Computed values

Formula; System; Functional; Remark; ΔE_seg (bulk Mo substitutional reference, negative = exothermic segregation) [eV]
Ag at the Σ13 (431)[-111] STGB in bcc Mo; one Mo atom replaced by solute per 1.01 nm² of GB, 3.5 Å from the boundary plane; r²SCAN; this method missed its lab check; -0.06